Simulation summary

- TcAg₂Br₄F₂ [P1̄]: r2SCAN+rVV10 nearest neighbours (Tc–F) 1.91 Å, nearest neighbours (Tc–Br) 2.53 Å, nearest neighbours (Ag–Br) 2.70 Å